{"formula": "BClSe", "sg": "Amm2", "xc": "HSE06+D3", "theoretical band gap [eV]": 2.92}